First-principles data

Crystal	Space group	Case	Theory	Remark	Result
regular As-As bond near the Al2O3/As-terminated GaAs(001) interface	-	1.0 Å into the GaAs from interface 1, the upper As-terminated (001) face of GaAs against Al2O3, total charge 0, reaction: As-As + NH3 → As-NH2 + H-As	r²SCAN	one path at one site in one model; not checked against measurements	energy barrier from the initial state to the transition state 1.96 eV
RuAl (ruthenium aluminide)	Pm-3m, No. 221	step kink (step edge ∥ [1-11]) on the (110) surface, unreconstructed, (6 5 -2) and (10 7 -2) kinked vicinals, kink-kink distance 8.6 and 12.0 Å, terrace width 8.0 and 8.9 Å, average of the four kink sorts	RPBE on rescaled PBEsol geometries	the same calculation in r2SCAN+rVV10 missed its lab check; not converged with the slab's thickness or the k-mesh; negative in at least one functional, perhaps from numerical error or the kinks' interaction; may include a rearrangement that the flat terrace's cell can't make	E_kink 218 meV
alpha-quartz silica	-	Ga–Ga defect pair (Ga_Si–Ga_Si), charge -1, spin 1/2, about C1 symmetry, nucleus: Si with 4 O at 1.58 to 1.63 Å, 3.62 Å from the atom with the most spin	HSE	the isotropic part lacks core polarization	A_iso(²⁹Si) 1.12 MHz; A_dip(²⁹Si) (A∥ = A_iso + 2A_dip) -0.31 MHz
unpassivated β-Ga2O3 (010) surface	-	etch step *OH + *OH → *O + H2O(g) (H2O forming from OH and a neighbouring OH; once the site has reacted with 2 HCl), in-plane cell area of 1.37 nm²	RPBE//r2SCAN+rVV10	not checked against measurements; includes a rearrangement after desorption; the surface is metastable, as it has a lower form	E_des of the gaseous product 0.96 eV
bond scission in SiBr2CH3* yielding SiBrCH3* + Br* on hexagonal MoSi2(10-11) terminated by Si atoms	-	-	harmonic transition-state theory on RPBE//rev-vdW-DF2	the surface itself rearranges; no saddle, as the path falls straight to the products	log10 kb (s⁻¹ per site, unit coverages) at 300 °C 5.3
amorphous mixed oxide of indium, gallium and zinc in the atomic proportions 5:1:6	-	O atom (bonded to 1 In and 3 Zn; 3.02 Å from the defect) at an O vacancy holding one H (charge -1; as H on metal; the missing O was bonded to 2 In and 2 Zn; nearest metals Zn at 2.0 Å, In at 2.0 Å, Zn at 2.2 Å, In at 2.4 Å and Zn at 3.1 Å)	LAK on r2SCAN geometries	such values missed their lab check; a learned potential made the glass; it may ionize in a larger cell; metals trap two of the electrons, and in HSE06 such forms are almost never as stable as charge +1	¹⁷O quadrupolar coupling constant C_Q -1.84 MHz
product complex (PC) for the abstraction MoCl5(g) + GeH3(g) → MoCl4(g) + GeH3Cl(g)	-	total spin 1	PBE0-D3(BJ)//ωB97X-D3(BJ)	not checked against measurements	298 K enthalpy referenced to the isolated reactants -253.1 kJ/mol
CH3OH* → CH2OH* + H* on Ir(211) precovered with 1.8 CH2CHCH2/nm²	-	A = 1.09 nm²	optB88-vdW//rev-vdW-DF2	not checked against measurements	ΔE of reaction with adsorbates at infinite separation -0.69 eV
amorphous InZnO_x (In/Zn = 2/1)	-	O atom (bonded to 2 In and 2 Zn; 3.71 Å from the defect) at an O vacancy holding one H (charge +1; as H on metal; the missing O was bonded to 3 In and 1 Zn; nearest metals In at 2.1 Å, In at 2.2 Å, In at 2.5 Å, Zn at 2.7 Å and In at 3.6 Å)	HSE06 on r2SCAN geometries	such values missed their lab check; a learned potential made the glass; includes a lasting rearrangement of the glass	¹⁷O quadrupolar coupling constant C_Q -3.24 MHz
initially bare rutile GeO2(110), after replacing 1.9 O per nm² by 2 Br each	-	reaction O(surface) + 2 HBr(g) → 2 Br(surface) + H2O(g), 1.07 nm² cell	RPBE//r2SCAN+rVV10	not checked against measurements; sensitive to the slab's thickness	mean energy of reaction for building up this coverage from zero -0.41 eV; mean reaction energy between 0.9 nm⁻² and this coverage -0.37 eV
lone copper adatom on a pseudomorphic Ru monolayer film on W(110)	-	-	transition-state theory on PBEsol	not checked against measurements; a lower route may have been missed; the clean slab's structure differs between functionals; the added element's arrangement is assumed	Γ_hop per path in the easiest direction at 25 °C 76 s⁻¹; Γ_hop per path in the easiest direction at 100 °C 11000 s⁻¹; Γ_hop per path in the easiest direction at 250 °C 3.1e+06 s⁻¹; Γ_hop per path in the easiest direction at 400 °C 7.2e+07 s⁻¹
the transition state of the gas-phase silylation Co(EtCp)2 + SiH4 → Co(EtCp)(SiH3) + EtCpH	-	quartet path; EtCpH: 1-ethylcyclopentadiene	ωB97X-D3(BJ)	-	length of the developing hydrogen–carbon bond 1.44 Å; Mayer bond order of the developing hydrogen–carbon bond 0.42
polar o-phase ZrO2 (Pca21, No. 29) with anion-site fractions of 1.56% N and 1.56% F	-	σ = 0, Zr32O62NF cell, uniform +P → tetragonal → −P switching	r2SCAN+rVV10	not checked against measurements	ferroelectric switching energy barrier 42.8 meV per formula unit; energy of the polarization-reversed state with respect to the starting state, for a fixed dopant arrangement 2.4 meV per formula unit; ferroelectric polarization Ps along c, half of the total reversal 2P_s 51.9 μC/cm²
In on Al's site near the interface of Al2O3 on As-terminated In0.5Ga0.5As(001)	-	0.4 Å into amorphous Al2O3 from interface 1, the upper As-terminated In0.5Ga0.5As(001) face against Al2O3, site bonded to 4 O	HSE	one site in one model; includes a wider rearrangement of the stack; not converged with the cell's size; this method missed its lab check	spacing of the (q/q−1) and (q+1/q) charge transition levels, U_eff = ε(q/q−1) − ε(q+1/q), at q = -1 -0.56 eV
SiO2 on Si(110)	-	Si dangling bond (backed by three Si, a centre of the Pb family) near the interface, 0.9 Å into the Si from interface 1, total charge 0, reaction: Si• + H2S → Si-SH + H	LC-ωPBE	one path at one site in one model; the bonds that change differ from those named; the released atom ends up bonded, not free; the products have a lower arrangement; not checked against measurements	energy change from the isolated neutral dangling bond and gaseous H2S to the final state 0.63 eV
vacant O site near the boundary between non-crystalline Al2O3 and non-crystalline SiO2	-	3.2 Å deep in the a-Al2O3 layer measured from interface 2, bonded to 3 Al	r²SCAN	one site in one model; a metastable level in HSE06; not converged with the cell's size; an unsure charge correction; a lower structure may be missing; the same calculation in HSE06 missed its lab check	(+2/+1) charge transition level above the VBM of amorphous Al2O3 3.24 eV
monoclinic zirconia	P2_1/c, No. 14	Cl–Y defect pair (Cl_O–Y_Zr), charge -1, spin 1/2, on the O site with 3 Zr at a mean 2.09 Å, about C1 symmetry, nucleus: Cl with 2 Zr at 2.44 to 2.46 Å, 3 O at 2.62 to 2.75 Å and 1 Y at 2.67 Å, part of the defect, 2.46 Å from the atom with the most spin	r2SCAN on HSE06 geometries	the sign means little, as η is near 1	³⁵Cl NQCC -10.7 MHz
Sn_3 cluster on TiN(111) with NH at 100% of the next-layer N sites	-	best structure from the search, no reaction with the substrate	r2SCAN+rVV10	this method missed its lab check; includes a change of depth between the clusters; an idealized termination	energy cost of splitting off one atom as an isolated adatom -0.10 eV
reconstructed m-HfO2(001) (initially bare) with 2.8 per nm² of O→2 Br substitutions	-	recoil ejection of HfBr from the surface, HfBr launched outward along the surface normal with 15.04 eV, all its atoms moving at one velocity, 3 Hf-O and 1 Hf-Br surface bonds, Hf 2.47 Å below the highest atom, 1.06 nm² cell at 0 K, single run	r2SCAN molecular dynamics	may be off, as the trajectory didn't conserve energy well	increase in potential energy at t = 190.48 fs 10.88 eV
amorphous In2O3	-	O atom (bonded to 4 In at 2.12 to 2.23 Å) (the higher in coupling of 2 such), defect-free, quenched sample 7	r2SCAN with semicore states	such values missed their lab check; a learned potential made the glass	¹⁷O quadrupolar coupling constant C_Q 2.22 MHz
NiAl (nickel monoaluminide)	Pm-3m, No. 221	atomic N_ads on the (110) face, unreconstructed vicinal (5 4 -1) surface, steps along [1-11], terrace width 10.5 Å, one N atom per 9.9 Å of step length	GGA-PBEsol	the same calculation in r2SCAN+rVV10 missed its lab check	E_terrace − E_step (total energies at the most stable site of each kind, positive if the step is preferred) 0.15 eV; ΔE_step per unit step length (N, terrace → step) -15 meV/Å; log₁₀ of the step/terrace Boltzmann population ratio per site at 25 °C (lowest-energy site of each, dilute limit) 2.6; log₁₀ of the step/terrace Boltzmann population ratio per site at 200 °C (lowest-energy site of each, dilute limit) 1.6; log₁₀ of the step/terrace Boltzmann population ratio per site at 400 °C (lowest-energy site of each, dilute limit) 1.1
Ge (germanium)	Fd-3m, No. 227	substitutional S on the Ge site at the 90° Shockley partial dislocation, Burgers vector 1/6⟨112⟩, line along ⟨110⟩, glide plane (111), core structure: glide set, with the double-period reconstruction, one defect per 16.1 Å of line	r²SCAN	-	nearest-neighbor distance of S at the dislocation core, charge state 0 2.31 Å; Loewdin partial charge of the sulfur atom at the dislocation core, for overall defect charge 0 -0.21 e; distance r from the core center, most stable site, charge state 0 0.8 Å; excess Voronoi volume, in the undecorated dislocation core, of the lowest-energy site for defect charge 0 1.5 %
RuSi	Pm-3m	in tension along [221], other stresses relaxed	r²SCAN	-	volume change at 1% tensile strain 0.3 %; volume change at 2.5% tensile strain 0.8 %; volume change at 5% tensile strain 1.8 %
the gas-phase oxidative addition Cu(hfac) + CH3CH2I → Cu(C2H5)(hfac)I	-	hfac: hexafluoroacetylacetonate	PW6B95-D3(BJ)//ωB97X-D3(BJ)	the same calculation in ωB97M-V missed its lab check on activation energies; backside and radical paths weren't searched	Δ‡H at 298 K (singlet PES, referenced to separated reactants) -44.2 kJ/mol